According to DFT-r2SCAN, Pt2ZrO6 (P-31m) (remark: without LO-TO splitting) has a highest Γ-point phonon frequency of 744 cm-1. At the DFT-r2SCAN level, La3SiO2N3 (Fmm2) shows an elastic stiffness C11 of 227 GPa, an elastic stiffness C12 of 111 GPa, an elastic stiffness C13 of 86.8 GPa, an elastic stiffness C22 of 253 GPa, an elastic stiffness C23 of 101 GPa and an elastic stiffness C33 of 225 GPa. At the HSE06 + SOC level, p-type carriers in ScGaF6 (Fm-3m) shows a Seebeck coefficient S at T = 600 K and doping concentration 1e+18 cm⁻³ of 866 uV/K, a Seebeck coefficient S at T = 600 K and doping concentration 1e+19 cm⁻³ of 668 uV/K, a Seebeck coefficient S at T = 600 K and doping concentration 1e+20 cm⁻³ of 470 uV/K and a Seebeck coefficient S at T = 600 K and doping concentration 1e+21 cm⁻³ of 271 uV/K. Experimentally, Na2Te (Fm-3m) has a cohesive energy of 2.52 eV per atom (heats of formation), a density of 2.9 g/cm³ and a formation enthalpy of -351.3 kJ/mol (298 K). At the r²SCAN+rVV10 level, antifluorite disodium telluride shows a hull distance of 0.0 meV/atom, an E_coh of 2.69 eV per atom, a ρ of 3.04 g/cm³ and a ΔHf (incl. SOC) of -1.098 eV per atom. According to DFT-r2SCAN, barium metatantalate (P-31m) (temperature: 300 K) has a cutoff frequency for 50% of the phonon heat transport in 100 nm grains of 61 cm-1 and a cutoff frequency for 90% of the phonon heat transport in 100 nm grains of 233 cm-1. According to DFT-r2SCAN, CuHg2BS4 (I-4) has a hull distance of 34 meV/atom, an E_coh of 3.16 eV per atom, a ρ of 6.52 g/cm³ and a ΔHf (incl. SOC) of -0.316 eV per atom. At the DFT-r2SCAN level, Sr2BiAlS5 (Cmc21) (temperature: 300 K) shows a median group velocity of heat-carrying phonons along the direction of lowest thermal conductivity of 1.7 km s⁻¹ and a median phonon scattering time for heat-carrying modes in the direction of poorest heat conduction of 18 ps. At the DFT-r2SCAN level, Zr2TiNi4Sb4 (I-42m) shows a √⟨u²⟩ per Cartesian component for Zr at 0 K of 0.033 Å, a √⟨u²⟩ per Cartesian component for Ti at 0 K of 0.042 Å, a √⟨u²⟩ per Cartesian component for Ni at 0 K of 0.040 Å and a √⟨u²⟩ per Cartesian component for Sb at 0 K of 0.033 Å. At the HSE06 + SOC level, p-type carriers in BaSn2S3 (P21/m) shows a (S²σ/τ)_max at T = 300 K of 4.1 ×10¹⁰ W/(m K² s), a (S²σ/τ)_max at T = 600 K of 8.6 ×10¹⁰ W/(m K² s) and a (S²σ/τ)_max at T = 900 K of 11 ×10¹⁰ W/(m K² s). According to DFT-r2SCAN, Bi3Ru3O11 (Pn-3) has a density of states at the Fermi level with spin-orbit coupling of 0.22 per eV per atom. At the r²SCAN + SOC level, p-type carriers in Bi2Se2S (Immm) (remark: The undoped crystal's own electrons and holes change the coefficient by 10 μV/K or more up to 10¹⁹ per cm³ at 300 K, up to 10²⁰ at 600 K and up to 10²⁰ at 900 K, and the second set's often at heavier doping and lower temperature too. Those values, of which some even have their sign reversed, hang on the gap, and on giving electrons and holes the same relaxation time. r2SCAN usually makes a gap too narrow. HSE06 gives these bands a gap of 0.10 eV) shows a Seebeck coefficient S at T = 600 K and doping concentration 1e+18 cm⁻³ of -23 uV/K, a Seebeck coefficient S at T = 600 K and doping concentration 1e+19 cm⁻³ of 65 uV/K, a Seebeck coefficient S at T = 600 K and doping concentration 1e+20 cm⁻³ of 200 uV/K and a Seebeck coefficient S at T = 600 K and doping concentration 1e+21 cm⁻³ of 93 uV/K. According to r²SCAN + SOC, ZnGeAsP (Cc) has an undoped Seebeck coefficient at 600 K of -298 uV/K and an undoped Seebeck coefficient at 900 K of -186 uV/K. At the DFT-r2SCAN level, MgZn2S3 (Imm2) shows a Raman shift Δν̃ of the most intense peak of 104 cm-1, an integrated intensity of the strongest Raman line as a percentage of the total of 36, an absolute Raman scattering efficiency of the strongest line of 22 ×10⁻⁹ per cm per sr, a sum of the scattering efficiencies of all Raman lines of 61 ×10⁻⁹ per cm per sr and a Tr(ε∞)/3 of 4.80. At the r²SCAN + SOC level, electron transport in TlAgSe (Pnma) (remark: The undoped crystal's own electrons and holes change the coefficient by 10 μV/K or more up to 10¹⁹ per cm³ at 900 K, and the second set's often at heavier doping and lower temperature too. Those values hang on the gap, and on giving electrons and holes the same relaxation time. r2SCAN usually makes a gap too narrow. HSE06 gives these bands a gap of 0.99 eV) shows a (S²σ/τ)_max at T = 300 K of 12 ×10¹⁰ W/(m K² s), a (S²σ/τ)_max at T = 600 K of 37 ×10¹⁰ W/(m K² s) and a (S²σ/τ)_max at T = 900 K of 65 ×10¹⁰ W/(m K² s). According to HSE06 + SOC, Zn2Sn2As3P (C2) has an undoped Seebeck coefficient at 600 K in the density-of-states scattering model of -790 uV/K and an undoped Seebeck coefficient at 900 K in the density-of-states scattering model of -521 uV/K. According to HSE06 + SOC, BiRuSe (P21/c) has a σ/τ (undoped, 600 K) of 0.0033 ×10¹⁸ per Ω m s and a σ/τ (undoped, 900 K) of 0.086 ×10¹⁸ per Ω m s. At the DFT-r2SCAN level, ZnMnAl4Se8 (C2) (at 600 K) shows a frequency at which the normalised accumulated lattice thermal conductivity reaches 50% of 39 cm-1 and a frequency at which the normalised accumulated lattice thermal conductivity reaches 90% of 82 cm-1. At the DFT-r2SCAN level, Sr2CaAl2P4 (C2/m) (temperature: 300 K) shows a median heat-carrier speed in the most thermally conductive direction of 2.0 km s⁻¹ and a median lifetime of heat-carrying phonons along the direction of highest thermal conductivity of 5.8 ps. According to HSE06 + SOC, electron transport in half-Heusler HfRhBi has a (S²σ/τ)_max at T = 300 K of 21 ×10¹⁰ W/(m K² s), a (S²σ/τ)_max at T = 600 K of 53 ×10¹⁰ W/(m K² s) and a (S²σ/τ)_max at T = 900 K of 84 ×10¹⁰ W/(m K² s). At the r²SCAN + SOC level, La2Bi4O9 (C2) shows an undoped electrical conductivity over relaxation time along the best-conducting direction at 900 K of 0.00017 ×10¹⁸ per Ω m s, a σ2/τ (undoped, 900 K) of 6.5e-05 ×10¹⁸ per Ω m s and a smallest principal value of intrinsic σ/τ at 900 K of 1.2e-05 ×10¹⁸ per Ω m s. At the r²SCAN+rVV10 level, TaSe3 (P21/m) shows a tantalum phonon band centre of 139 cm-1 and a selenium phonon band centre of 168 cm-1. According to r²SCAN+U, Ca2AlVO5 (Cm) has a calculated nonpolar reference bandgap of 1.16 eV. At the DFT-r2SCAN level, LaGaIrO6 (P-31c) shows a lanthanum phonon band centre of 109 cm-1, a gallium phonon band centre of 221 cm-1, an iridium phonon band centre of 200 cm-1 and an oxygen phonon band centre of 435 cm-1. At the DFT-r2SCAN level, CuVF6 (P-1) shows a magnetic moment per atom of 0.00 μ_B/atom. At the r²SCAN+rVV10 level, YVSe4 (P-1) (temperature: 600 K) shows a third-order force as a percentage of the second-order force for classical thermal displacements of 25, a Γ_4ph as a percentage of Γ_total for heat-carrying phonons of 14 and a coherence contribution to lattice thermal conductivity in percent of 16. According to DFT-r2SCAN, Ti2Si (P-62m) has a dν/dP of the highest-wavenumber mode of 3.3 cm-1/GPa, a Grüneisen constant of the highest-frequency vibration of 1.02, a min. Grüneisen γ (modes ≥ 50 cm-1) of 0.6 and a bulk modulus (K) of 145 GPa. At the DFT-r2SCAN level, Bi4V2O11 (Cm) shows a spontaneous polarization of 69.2 μC/cm2, a switching energy barrier ΔE (upper limit) of 52.8 meV/atom, an upper bound to the double-well depth of the polar distortion of 52.8 meV/atom, an upper limit of the intrinsic coercive field of 13.4 MV/cm and an energy difference ΔE (non-polar reference minus polar structure) of 52.8 meV/atom. At the DFT-r2SCAN level, Lu3BiO3 (C2/m) (remark: without LO-TO splitting) shows a highest Γ-point phonon frequency of 552 cm-1. At the r²SCAN+rVV10 level, Er6CoBr10 (P-1) shows a phonon free energy at 50 K of 20 meV/atom, a phonon free energy at 100 K of 13 meV/atom, a phonon free energy at 200 K of -16 meV/atom, a phonon free energy at 298 K of -55 meV/atom, a phonon free energy at 600 K of -222 meV/atom and a phonon free energy at 1000 K of -502 meV/atom. At the r²SCAN + SOC level, L21 Ru2VGa (remark: The undoped crystal's own electrons and holes change the coefficient by 10 μV/K or more up to 10²¹ per cm³ at 300 K, up to 10²¹ at 600 K and up to 10²¹ at 900 K, and the second set's often at heavier doping and lower temperature too. Those values hang on the overlap, and on giving electrons and holes the same relaxation time. HSE06 gives these bands no gap) shows an undoped Seebeck coefficient at 300 K in the density-of-states scattering model of 11 uV/K, an undoped Seebeck coefficient at 600 K in the density-of-states scattering model of 22 uV/K and an undoped Seebeck coefficient at 900 K in the density-of-states scattering model of 32 uV/K. According to DFT-r2SCAN, LaAs2P3 (P21/m) (temperature: 300 K) has an a-axis phonon thermal conductivity κph of 1.5 W/(m K), a lattice contribution to the b-axis thermal conductivity of 3.2 W/(m K) and a κL,c of 3.0 W/(m K). According to DFT-r2SCAN, SrMg2(AsO4)2 (P-1) (at 300 K) has a median free path ℓ of the phonons that carry heat of 27 nm, a median phonon group velocity (heat-carrying modes) of 3.0 km s⁻¹ and a median τph (heat carriers) of 8.0 ps.